Simulation summary

Task: estimate the HISS result for a C dangling bond (backed by three Si) near the interface of nitrided SiO2 on 4H-SiC(11-20) (0.8 Å into the 4H-SiC from interface 2) (remark: one site in one model; one charge is only metastable; the same calculation in HSE06 failed its lab check).
Answer: thermodynamic transition level ε(+1/0) relative to the 4H-SiC valence band maximum -0.31 eV